DFT results

compound, symmetry, case, theory, Au off-centering distance d_off [angstrom]
4H-SiC, P6_3mc, "gold substituting for carbon, 4H, C(h) site, q = +1", r²SCAN, 0.18
beta-Si3N4, P6_3/m, "gold substituting for silicon, q = -3, Au displaced from the lattice site after relaxation", r²SCAN, 0.64